LiSn2 (space group P4/mmm), compare: mixture / GGA-PBE / bandgap (GGA-PBE) 0.00 eV
As1 Nd1 Ni1 (space group P63/mmc, #194), compare: mixture / GGA-PBE (remark: 4f levels left out) / bandgap (GGA-PBE) 0.00 eV
Al2 Li1 Pt1 (space group Fm-3m, #225), compare: mixture / GGA-PBE / bandgap (GGA-PBE) 0.00 eV
Mo2BC (space group Cmcm), compare: mixture / GGA-PBE / bandgap (GGA-PBE) 0.00 eV [measured: band gap = 0 eV (a metal, no gap)]
Be1 Br5 Li1 Pd1 (space group Pm, #6), compare: mixture / GGA-PBE / bandgap (GGA-PBE) 0.95 eV
ordered Ta0.5Nb0.5B2 (space group Pmmm, #47), compare: mixture / GGA-PBE / bandgap (GGA-PBE) 0.00 eV
β-NiGa, compare: structure / GGA-PBE / bandgap (GGA-PBE) 0.00 eV